Ni(CO)₂ on Si-terminated NiSi₂(111) by rev-vdW-DF2 -> minimum adsorbate–surface Ni–Si distance 2.44 angstrom, shortest bond between an Ni atom of the adsorbate and an Ni atom of the surface 2.44 angstrom, internal Ni-C bond length of the adsorbate 1.78 angstrom, internal C-O bond length of the adsorbate 1.15 angstrom
Ni(CH₂CHCH₂)* on Ni/Si-terminated NiSi(111) by rev-vdW-DF2 -> minimum adsorbate–surface Ni–Si distance 2.18 angstrom, shortest bond between an Ni atom of the adsorbate and an Ni atom of the surface 2.76 angstrom, minimum adsorbate–surface C–Si distance 1.95 angstrom, longest Ni-C bond length in the adsorbate 2.30 angstrom, longest C-H bond length in the adsorbate 1.10 angstrom, longest carbon-carbon bond length in the adsorbate 1.50 angstrom